First-principles data

Compound, System, Theory, Remark, Favoured charge state with the Fermi level at the valence band edge of orthorhombic Hf0.5Zr0.5O2 [e], Lowest-formation-energy charge state at the CBM of orthorhombic Hf0.5Zr0.5O2 [e]
an O vacancy with added 2 H near the interface of orthorhombic Hf0.5Zr0.5O2(100) on amorphous SiO2, 1.9 Å into the amorphous SiO2 from interface 1, r²SCAN, one site in one model; shallow levels aren't counted; the passivant doesn't stay bonded at the defect; the defect moves or rebonds away from this site, 4, -2
near-interface O interstitial in the o-Hf0.5Zr0.5O2(100)/a-Al2O3 stack, "0.6 Å into the orthorhombic Hf0.5Zr0.5O2 from interface 1, bonded to 1 Hf + 1 O + 1 Zr at charge 0, bonded to 2 Al + 1 Hf + 1 Zr at charge -2", HSE06, one site in one model; shallow levels aren't counted; the defect moves or rebonds away from this site; its depth differs with its charge, 0.00, -2